formula  space group  functional  result
Pr-Au-Zn compound PrAu4Zn  R3m, rhombohedral  r2SCAN meta-GGA  density 14.17 g/cm³; states at Fermi level 0.388 per eV per atom
barium cobalt fluoride (BaCoF5)  C2/m, monoclinic  r2SCAN+U  density 5.03 g/cm³